We ran harmonic transition-state theory on optB88-vdW//rev-vdW-DF2 on SiH2Cl2* → SiH2Cl* + Cl* on Co/Si-terminated CoSi(100) with 1.3 iPr-amd per nm² (1.56 nm² cell, iPr-amd: N,N'-diisopropylacetamidinate) (remark: the same calculation in rev-vdW-DF2 missed its lab check on clean surfaces' barriers; the barrier may be too high, as the path starts above the reactants' lowest state) and found that its log10 of the reverse rate constant in s⁻¹ at 300 °C, per site at unit coverages is 4.6 and its log₁₀ of the reaction probability per gas-surface collision at 300 °C, without blocking by the layer is 0.0.

We ran HSE06 on r²SCAN+rVV10 geometries on Lu:HfO2 in the antipolar Pbca phase, 6.25 cation% Lu, with compensating V_O on 1.56% of O sites (in-plane lattice fixed to the polar phase's (111) plane at 0% biaxial strain, most stable orientation of this phase, one Hf30Lu2O63 special quasirandom structure) (remark: not checked against measurements) and found that its total energy difference with respect to the Pca2_1 ferroelectric film is -10.0 meV per formula unit.

We ran r²SCAN+rVV10 on initially bare Si0.5Ge0.5(100), with buckled dimers (p(2×2)), after adsorbing 6.5 O per nm² (1.23 nm² cell) (remark: a rebuilt layer, which a real surface needn't reach; one random arrangement of the alloy; this method missed its lab check on level shifts) and found that its Ev of the slab's upper half relative to E_vac is -4.62 eV and its lowest empty level of the top half of the slab, measured from vacuum is -3.94 eV.

When Ir(100) with an adlayer of O atoms (cell cross-section 1.19 nm^2) is calculated with optB88-vdW//rev-vdW-DF2, the ΔEf per adsorbate at 0.8 nm^-2 vs. O2(g), mean is -2.14 eV, the ΔEf per adsorbate at 2.5 nm^-2 vs. O2(g), mean is -2.17 eV, the ΔEf per adsorbate at 5.0 nm^-2 vs. O2(g), mean is -2.18 eV, the ΔEf per adsorbate at 7.6 nm^-2 vs. O2(g), mean is -2.08 eV, the ΔEf per adsorbate at 10.1 nm^-2 vs. O2(g), mean is -1.89 eV and the ΔEf per adsorbate at 13.4 nm^-2 vs. O2(g), mean is -1.75 eV.

When the breaking of the Si-N bond by OH⁻(aq) in SiN_x modeled as the cluster Si(OH)3-NHSi(NH2)3 (plus 3 explicit H2O, etchant conc. 1 M, proceeding associatively on a path other than the lowest found) is calculated with PBE0-D3(BJ)/SMD//B3LYP-D4 (remark: this method missed its lab check; ωB97M-V's Si-N barriers are far below those from measured etch rates), the Gibbs free energy of activation ΔG‡ at 25 °C for the greatest climb from the reactants or any previously reached minimum is 53.2 kJ/mol.

When the reaction in which aqueous H2O2 oxidizes the silicon–silicon bond of the Si(OH)3-Si(SiH3)2GeH3 cluster model for SiGe (microsolvated by 3 additional H2O, c(etchant) = 1 mol/L, oxidation in multiple steps) is calculated with LC-ωPBE-D3(BJ)/SMD//B3LYP-D4 (remark: this method missed its lab check; in ωB97M-V/SMD it lies below a neighboring minimum, so is no barrier from that side), the Gibbs free energy of the first transition state (Si-O bond formation and H transfer) relative to the separated reactants at 25 °C is 71.9 kJ/mol.

When the C_O-V_O complex in corundum (Al2O3) (net magnetization 1 μB (q = +1), 0 μB (q = 0), metastable geometry for q = +1) is calculated with r²SCAN + one-dimensional multiphonon theory with HSE06 coupling (remark: other routes probably dominate; such values missed their lab check badly, and real capture can be far faster), the hole capture cross section by direct multiphonon emission at 300 K for the defect in charge state 0 is 3.3e-22 cm².

When F on O's site in amorphous In-Zn oxide (In:Zn = 5:1) (at an O site originally bonded to Zn at 1.93 Å, In at 2.10 Å, In at 2.14 Å) is calculated with HSE06 (relaxed in HSE06) (remark: a learned potential made the glass; not checked against measurements; one site in one model), the Fermi level, counted upwards from the conduction band minimum, at which the ion takes two electrons and parts into a neutral O vacancy and a distant ion (charge +1) is 1.43 eV.

When a surface O atom (bonded to H and Zr, and to Ti of the adsorbate; 0.9 Å above the adsorbate-free surface's top heavy atom) beside intact adsorbed TiCl4 on hydroxylated monoclinic ZrO2(-111), with 4.5 bridging OH per nm² (coverage 0.75 per nm²) is calculated with PBEsol ΔSCF on r²SCAN+rVV10 geometries (remark: its lab check passed, but had no case like this; a bond of the surface opens), the EB(O 1s) (adsorbate-free surface E_vac = 0, calibrated to one experimental line) is 536.46 eV and the O 1s binding energy shift relative to the substrate peak is 1.64 eV.

We ran harmonic transition-state theory on rev-vdW-DF2 on the reaction HfH(cyclo[CCHCHCHCH])Cl* → Hf(cyclo[CCHCHCHCH])Cl* + H* on Hf/N-terminated HfN(100) (remark: this method missed its lab check on barriers) and found that its log10 of the forward rate constant in s⁻¹ at 200 °C is 1.8, its log10 of the forward rate constant in s⁻¹ at 300 °C is 3.8, its log10 of the forward rate constant in s⁻¹ at 400 °C is 5.2 and its log10 of the reverse rate constant in s⁻¹ at 300 °C, per site at unit coverages is 9.6.

We ran r²SCAN on r²SCAN+rVV10 geometries on a surface O atom (bonded to H and 2 La, and to Zr of the adsorbate; donating an H bond to O; level with the adsorbate-free surface's top heavy atom; one of 2 alike) beside the adsorbed product of the step O-H* + ZrCl4 → O-ZrCl3* + HCl on hydroxylated hexagonal La2O3(0001), with 10.0 OH per nm² (coverage 0.83 per nm²) (remark: one of several forms of this termination; the surface is metastable, as it has a lower form; the product may have lower forms; a little less sure, as it converged slowly) and found that its final-state Bader charge of O, including the core-hole charge is -0.84 e.

When the B_Ge-S_Ge complex in Ge-I (ground-state structure at each charge state q) is calculated with DFT-r2SCAN, the algebraically smallest eigenvalue of Pij, the elastic dipole tensor, in the 0 charge state (positive if the crystal expands) is -10.7 eV, the middle principal value of the elastic dipole tensor Pij at q = 0 (positive = expands the crystal) is -10.4 eV and the P1 in the 0 charge state (elastic dipole principal values ordered P1 ≥ P2 ≥ P3, positive for dilatation of the crystal) is -2.6 eV.

We ran DFT-r2SCAN on an In atom (with a share of the trapped electrons; neighbours O at 2.17, 2.23, 2.32 and 2.55 Å; nearest metal In at 2.86 Å; 4.03 Å from the defect) at an O vacancy holding one H (charge -1; as H on metal; the missing O was bonded to 3 Ga; nearest metals Ga at 1.9 Å, Ga at 2.1 Å, Ga at 2.4 Å, Ga at 2.7 Å and Ga at 3.4 Å) in amorphous indium-gallium oxide (1:2 In:Ga) (remark: such values missed their lab check, which had only other elements; a learned potential made the glass; it may ionize in a larger cell; metals trap two of the electrons, and in HSE06 such forms are almost never as stable as charge +1) and found that its ¹¹⁵In quadrupolar coupling constant C_Q is 158 MHz and its quadrupole asymmetry parameter η is 0.38.

We ran r²SCAN on HSE06 geometries on the Be_Ga-Be_Ga complex in wurtzite GaN (charge -1, spin 1/2, about Cs symmetry, nucleus: Ga with 4 N at 1.95 Å, 5.13 Å from the atom with the most spin) and found that its ⁶⁹Ga nuclear quadrupole coupling eQV_zz/h is -3.85 MHz and its integrated spin magnetization in the atom's Voronoi volume is 0.002 electrons.

We ran PBE0-D3(BJ) on r²SCAN+rVV10 geometries on the reaction Te-O + H2O → Te-OH + H-O of one molecule with one Te-O bond in amorphous TeO2 (at one 2.13 Å bond picked for a low transition state, with the attacked Te bonded to 4 O, and the leaving O to 2 Te at an angle of 112° to the bond) (remark: a learned potential made the glass; a higher saddle may lie on the way) and found that its calculated Eg (Γ point, TS) is 4.69 eV.

When the band of the Hf-O stretch of O bonded to Hf and three In (mixed with the symmetric In-O stretch of O bonded to Hf and three In; one mode per cell) at the reacting site after the step O-H* + HfCl4 → O-HfCl3* + HCl on hydroxylated bixbyite In2O3(111) surface with 3.4 bridging OH/nm² (supercell cross-section 1.8 nm²) is calculated with DFT-PBEsol (remark: such values missed their lab check in r2SCAN+rVV10; the product may have lower forms), the harmonic vibrational wavenumber ν̃ is 673 cm^-1.